Relaxed structures from a DFT study of B in place of Ga paired with Sc in place of Ga at the 180° domain wall on (21-30) in wurtzite GaN

They can include metastable forms and reference structures, such as a clean host or a free molecule. Learned potentials proposed many of the starting structures, and made any amorphous part.

The defect with the wall at one place (BGa106N108Sc), relaxed in r2SCAN+rVV10:
216
Lattice="10.3488 0 0 0 8.4054 0 -0.0001 2.9988 28.1843" pbc="T T T"
N 2.779 0.246 0.385
N 7.954 0.245 0.381
Ga 4.755 0.263 0.393
Ga 9.931 0.263 0.387
N 0.191 2.035 0.736
Ga 2.168 2.016 0.74
N 5.366 2.035 0.739
Ga 7.343 2.015 0.739
N 2.773 5.658 1.437
Ga 4.754 5.664 1.45
N 7.948 5.658 1.436
Ga 9.929 5.664 1.446
Ga 2.146 7.446 1.745
Ga 7.32 7.446 1.743
N 0.205 7.456 1.753
N 5.38 7.455 1.758
Ga 4.731 2.652 2.448
Ga 9.906 2.652 2.446
N 2.788 2.652 2.453
N 7.963 2.652 2.452
N 0.201 4.446 2.801
N 5.376 4.446 2.804
Ga 2.146 4.45 2.794
Ga 7.32 4.45 2.792
N 2.782 8.054 3.489
Ga 4.73 8.058 3.496
N 7.957 8.054 3.486
Ga 9.905 8.059 3.491
Ga 2.145 1.448 3.842
Ga 7.319 1.447 3.841
N 0.195 1.453 3.84
N 5.37 1.452 3.841
N 2.782 5.048 4.535
Ga 4.73 5.049 4.539
N 7.956 5.048 4.533
Ga 9.905 5.05 4.537
N 0.195 6.853 4.872
Ga 2.146 6.852 4.877
N 5.369 6.852 4.879
Ga 7.32 6.852 4.874
N 2.781 2.049 5.577
Ga 4.731 2.049 5.577
N 7.956 2.049 5.575
Ga 9.906 2.05 5.575
N 0.194 3.852 5.925
Ga 2.144 3.851 5.925
N 5.368 3.851 5.926
Ga 7.319 3.851 5.922
N 2.781 7.45 6.615
Ga 4.731 7.45 6.616
N 7.954 7.452 6.611
Ga 9.904 7.453 6.606
N 0.194 0.846 6.962
Ga 2.143 0.846 6.964
N 5.367 0.847 6.965
Ga 7.317 0.847 6.962
N 2.778 4.45 7.663
Ga 4.728 4.45 7.662
N 7.955 4.451 7.658
Ga 9.906 4.453 7.661
N 0.191 6.261 7.996
Ga 2.14 6.254 8.008
N 5.367 6.252 8.008
Ga 7.318 6.254 8.002
N 2.779 1.443 8.701
Ga 4.729 1.445 8.701
N 7.953 1.446 8.697
Ga 9.902 1.443 8.697
N 0.191 3.238 9.041
Ga 2.14 3.244 9.047
N 5.367 3.247 9.046
Ga 7.315 3.248 9.042
N 2.781 6.857 9.744
Ga 4.728 6.855 9.743
N 7.95 6.853 9.739
Ga 9.904 6.86 9.735
N 0.186 8.671 10.109
Ga 2.138 8.657 10.096
N 5.369 8.655 10.094
Ga 7.32 8.656 10.09
N 2.784 3.833 10.783
Ga 4.729 3.838 10.784
Ga 9.899 3.848 10.768
N 7.947 3.851 10.777
N 0.218 5.628 11.061
Ga 2.154 5.635 11.116
N 5.341 5.646 11.135
Ga 7.296 5.652 11.123
N 2.782 9.259 11.83
Ga 4.73 9.254 11.829
N 7.951 9.26 11.829
Ga 9.905 9.301 11.851
N 0.185 2.717 12.221
Ga 2.136 2.658 12.184
N 5.366 2.65 12.181
Ga 7.316 2.657 12.171
N 2.719 6.207 12.904
Ga 4.712 6.226 12.885
N 7.906 6.251 12.851
Sc 9.969 6.211 12.954
N 5.34 8.038 13.216
Ga 7.294 8.047 13.203
N 0.228 8.141 13.23
Ga 2.161 8.057 13.217
N 2.776 3.244 13.927
Ga 4.732 3.241 13.925
N 7.966 3.248 13.906
Ga 9.904 3.238 14.019
N 5.412 5.03 14.267
Ga 7.363 5.052 14.27
Ga 2.092 5.013 14.365
N 0.137 5.031 14.632
N 7.975 8.645 14.931
N 2.79 8.605 14.976
Ga 4.738 8.626 14.976
Ga 9.91 8.574 14.993
Ga 7.343 2.021 15.247
N 0.189 1.959 15.304
Ga 2.169 1.994 15.267
N 5.361 2.014 15.267
N 8.217 5.695 15.909
N 2.845 5.649 15.984
B 9.879 5.638 15.992
Ga 4.784 5.669 15.967
N 0.103 7.152 16.273
Ga 2.105 7.35 16.29
N 5.448 7.415 16.298
Ga 7.429 7.409 16.298
Ga 0.264 2.736 17.07
N 2.239 2.653 17.09
Ga 5.452 2.654 17.1
N 7.432 2.676 17.075
N 10.047 4.587 17.277
N 4.849 4.417 17.447
Ga 8.084 4.449 17.399
Ga 2.876 4.403 17.453
Ga 0.208 8.021 18.086
N 2.19 8.047 18.099
Ga 5.468 8.053 18.132
N 7.445 8.067 18.129
Ga 2.858 9.822 18.421
N 4.807 9.832 18.442
Ga 8.056 9.862 18.427
N 9.993 9.864 18.401
Ga 0.286 5.085 19.068
N 2.228 5.055 19.141
Ga 5.474 5.05 19.139
N 7.418 5.062 19.114
N 4.812 6.845 19.481
Ga 2.861 6.855 19.463
Ga 8.048 6.855 19.49
N 9.984 6.855 19.495
Ga 0.29 10.45 20.153
N 2.237 10.446 20.166
Ga 5.456 10.451 20.177
N 7.406 10.457 20.167
Ga 2.87 3.843 20.517
N 4.822 3.847 20.521
Ga 8.051 3.851 20.504
N 10.001 3.858 20.462
Ga 5.452 7.45 21.219
Ga 0.289 7.457 21.215
N 2.236 7.45 21.209
N 7.401 7.453 21.219
N 9.993 9.26 21.549
Ga 2.869 9.252 21.558
N 4.819 9.251 21.563
Ga 8.042 9.256 21.555
Ga 0.28 4.449 22.221
N 2.229 4.446 22.247
N 7.41 4.45 22.24
Ga 5.458 4.445 22.253
Ga 2.868 6.247 22.596
N 4.818 6.246 22.602
N 9.994 6.249 22.593
Ga 8.044 6.251 22.6
Ga 0.28 9.855 23.289
N 2.231 9.851 23.294
Ga 5.455 9.851 23.299
N 7.406 9.853 23.293
Ga 2.869 3.248 23.634
N 4.818 3.249 23.641
Ga 8.046 3.25 23.628
N 9.994 3.256 23.621
Ga 0.282 6.849 24.328
N 2.231 6.845 24.331
N 7.405 6.846 24.334
Ga 5.455 6.85 24.334
Ga 2.87 8.645 24.676
N 4.818 8.649 24.685
Ga 8.045 8.647 24.675
N 9.993 8.651 24.677
Ga 0.28 3.849 25.368
Ga 5.455 3.848 25.38
N 2.224 3.853 25.367
N 7.4 3.853 25.364
Ga 2.869 5.646 25.724
N 4.812 5.645 25.721
Ga 8.044 5.646 25.725
N 9.987 5.646 25.716
N 2.22 9.248 26.413
N 7.395 9.248 26.412
Ga 0.28 9.258 26.422
Ga 5.455 9.258 26.427
Ga 2.846 11.04 26.723
N 4.827 11.045 26.735
Ga 8.021 11.04 26.719
N 10.001 11.047 26.726
Ga 0.259 6.282 27.43
N 2.235 6.263 27.433
Ga 5.433 6.282 27.434
N 7.41 6.262 27.434
Ga 2.845 8.036 27.779
Ga 8.02 8.035 27.777
N 4.821 8.053 27.788
N 9.996 8.053 27.783

The defect with the wall at one place (BGa106N108Sc), relaxed in r2SCAN+rVV10:
216
Lattice="10.3488 0 0 0 8.4054 0 -0.0001 2.9988 28.1843" pbc="T T T"
N 2.776 0.244 0.383
N 7.951 0.244 0.385
Ga 4.751 0.261 0.391
Ga 9.927 0.262 0.389
N 0.188 2.034 0.737
Ga 2.165 2.015 0.738
N 5.362 2.033 0.738
Ga 7.339 2.015 0.741
N 2.771 5.658 1.436
Ga 4.752 5.663 1.448
N 7.947 5.658 1.438
Ga 9.927 5.663 1.447
Ga 2.144 7.445 1.744
Ga 7.318 7.445 1.746
N 0.204 7.455 1.754
N 5.378 7.454 1.757
Ga 4.73 2.651 2.447
Ga 9.905 2.652 2.446
N 2.787 2.652 2.451
N 7.962 2.652 2.453
N 0.201 4.445 2.802
Ga 2.145 4.45 2.793
N 5.375 4.445 2.803
Ga 7.32 4.45 2.794
N 2.783 8.054 3.487
Ga 4.731 8.058 3.495
N 7.957 8.054 3.488
Ga 9.905 8.059 3.492
Ga 2.146 1.448 3.84
Ga 7.32 1.448 3.841
N 0.197 1.453 3.839
N 5.371 1.452 3.84
N 2.784 5.048 4.533
Ga 4.732 5.05 4.538
N 7.958 5.049 4.534
Ga 9.907 5.05 4.537
N 0.198 6.853 4.872
Ga 2.149 6.852 4.875
N 5.372 6.852 4.878
Ga 7.322 6.853 4.876
Ga 4.735 2.05 5.575
N 7.959 2.05 5.575
N 2.785 2.05 5.574
Ga 9.909 2.051 5.575
N 0.198 3.853 5.924
Ga 2.148 3.852 5.923
N 5.373 3.852 5.925
Ga 7.323 3.852 5.924
N 2.787 7.451 6.612
Ga 4.736 7.452 6.615
N 7.959 7.452 6.613
Ga 9.909 7.454 6.606
N 0.199 0.847 6.96
Ga 2.149 0.848 6.962
N 5.373 0.849 6.963
Ga 7.323 0.848 6.963
N 2.785 4.452 7.66
Ga 4.736 4.452 7.66
N 7.962 4.452 7.66
Ga 9.912 4.454 7.66
N 0.198 6.262 7.994
Ga 2.148 6.256 8.005
N 5.375 6.254 8.006
Ga 7.325 6.254 8.006
N 2.788 1.446 8.697
Ga 4.738 1.447 8.698
N 7.962 1.448 8.698
Ga 9.91 1.444 8.695
N 0.2 3.24 9.04
Ga 2.15 3.247 9.046
N 5.376 3.249 9.046
Ga 7.325 3.25 9.046
N 2.792 6.86 9.739
Ga 4.739 6.857 9.741
N 7.96 6.852 9.745
Ga 9.914 6.861 9.733
N 0.197 8.671 10.105
Ga 2.148 8.659 10.091
N 5.38 8.657 10.089
Ga 7.33 8.657 10.092
N 2.796 3.838 10.78
Ga 4.741 3.842 10.782
N 7.958 3.852 10.783
Ga 9.91 3.851 10.768
N 0.231 5.631 11.06
Ga 2.167 5.64 11.111
N 5.354 5.651 11.133
Ga 7.309 5.652 11.134
N 2.795 9.264 11.821
Ga 4.743 9.257 11.822
N 7.964 9.259 11.83
Ga 9.916 9.303 11.845
N 0.198 2.715 12.216
Ga 2.151 2.661 12.182
N 5.38 2.651 12.177
Ga 7.331 2.656 12.181
N 2.739 6.223 12.895
Ga 4.735 6.231 12.886
Sc 9.98 6.224 12.948
N 7.916 6.25 12.87
N 5.356 8.048 13.209
Ga 2.176 8.074 13.213
Ga 7.309 8.053 13.211
N 0.243 8.155 13.231
N 2.785 3.242 13.922
Ga 4.747 3.247 13.913
N 7.973 3.232 13.92
Ga 9.918 3.238 14.004
Ga 2.117 5.022 14.328
N 5.419 5.037 14.266
Ga 7.386 5.043 14.29
N 0.15 5.035 14.605
N 7.981 8.645 14.943
N 2.803 8.627 14.968
Ga 4.755 8.624 14.967
Ga 9.92 8.579 14.991
N 0.22 1.973 15.336
Ga 2.159 2.018 15.307
N 5.378 2.025 15.291
Ga 7.323 2.027 15.303
N 2.855 5.637 15.997
Ga 4.773 5.644 15.996
N 8.258 5.633 15.993
B 9.935 5.606 16.024
N 0.119 7.156 16.261
Ga 2.125 7.372 16.269
N 5.452 7.406 16.282
Ga 7.45 7.389 16.299
N 2.773 2.686 17.002
Ga 4.765 2.691 16.996
N 7.968 2.666 16.994
Ga 9.933 2.743 16.977
N 0.112 4.614 17.201
N 5.446 4.443 17.324
Ga 2.118 4.454 17.305
Ga 7.435 4.46 17.328
Ga 0.213 8.012 18.079
N 2.188 8.039 18.087
N 7.432 8.05 18.129
Ga 5.46 8.055 18.111
N 10.016 9.833 18.43
Ga 2.828 9.802 18.456
N 4.809 9.815 18.458
Ga 8.038 9.823 18.471
N 2.191 5.049 19.146
Ga 0.209 5.088 19.122
Ga 5.452 5.057 19.164
N 7.426 5.066 19.177
Ga 2.846 6.834 19.449
N 4.794 6.844 19.468
Ga 8.036 6.851 19.499
N 9.966 6.867 19.499
Ga 0.281 10.44 20.156
N 2.221 10.445 20.171
Ga 5.446 10.447 20.163
N 7.391 10.453 20.177
Ga 2.85 3.845 20.494
N 4.799 3.84 20.508
Ga 8.038 3.842 20.52
N 9.981 3.838 20.485
N 2.226 7.446 21.2
Ga 0.28 7.458 21.221
Ga 5.438 7.45 21.212
N 7.386 7.454 21.227
Ga 2.861 9.245 21.559
N 4.809 9.251 21.56
Ga 8.032 9.25 21.567
N 9.982 9.256 21.559
Ga 0.274 4.444 22.233
N 2.221 4.441 22.239
Ga 5.444 4.441 22.249
N 7.394 4.443 22.253
Ga 2.856 6.243 22.589
N 4.806 6.243 22.595
Ga 8.03 6.246 22.601
N 9.982 6.244 22.593
N 2.221 9.847 23.293
Ga 5.445 9.848 23.297
Ga 0.27 9.852 23.294
N 7.395 9.851 23.3
Ga 2.859 3.246 23.628
N 4.808 3.246 23.637
Ga 8.036 3.248 23.637
N 9.984 3.252 23.629
Ga 0.272 6.846 24.329
N 2.222 6.842 24.327
Ga 5.446 6.847 24.33
N 7.396 6.843 24.336
Ga 2.861 8.642 24.675
N 4.809 8.646 24.683
Ga 8.036 8.643 24.679
N 9.985 8.647 24.681
Ga 0.273 3.847 25.372
N 2.217 3.85 25.365
Ga 5.447 3.845 25.377
N 7.391 3.851 25.372
Ga 2.862 5.644 25.721
N 4.805 5.643 25.718
Ga 8.037 5.644 25.727
N 9.98 5.643 25.718
N 2.214 9.246 26.412
N 7.388 9.246 26.416
Ga 0.274 9.256 26.424
Ga 5.448 9.255 26.425
Ga 2.84 11.038 26.721
N 4.82 11.042 26.733
Ga 8.014 11.038 26.724
N 9.995 11.044 26.73
Ga 0.254 6.281 27.43
N 2.23 6.262 27.431
Ga 5.427 6.279 27.431
N 7.404 6.262 27.435
Ga 2.841 8.034 27.778
Ga 8.015 8.034 27.78
N 4.816 8.05 27.787
N 9.991 8.051 27.785
